First-principles data

α-aluminium trifluoride (R3̄c, no. 167), C atom occupying an Al lattice site by HSE (remark: this method missed its lab check) → most positive stable charge state 1 e, minimum stable charge q_min -3 e